DFT results

1. CF2O/Mo(110): RPBE//rev-vdW-DF2 (remark: the same calculation in rev-vdW-DF2 missed its lab check on binding energies; some starts fell apart, so it may be short-lived) Gibbs free energy change on adsorption (harmonic) at 200 °C and 10 Pa 0.71 eV, Gibbs free energy change on adsorption (harmonic) at 300 °C and 10 Pa 0.97 eV, Gibbs free energy change on adsorption (harmonic) at 400 °C and 10 Pa 1.21 eV
2. SiF3N(CH3)2 adsorbed on tetragonal MoSi2(110) with mixed Mo/Si termination: rev-vdW-DF2 (remark: this method missed its lab check on binding energies) Gibbs free energy change on adsorption (harmonic) at 200 °C and 10 Pa 0.69 eV, Gibbs free energy change on adsorption (harmonic) at 300 °C and 10 Pa 0.97 eV, Gibbs free energy change on adsorption (harmonic) at 400 °C and 10 Pa 1.25 eV